Simulation summary

compound & symmetry & system & method & theoretical band gap [eV] \\
\hline
tetragonal barium gold lead arsenide (Ba$_2$Au$_3$Pb$_4$As) & P$\bar{4}$m2 & - & r2SCAN & 0.00 \\
trigonal ZrSn$_3$S$_7$Te & P3m1 & +1.6% uniaxial strain along [1-100] & r2SCAN+rVV10 & 0.00 \\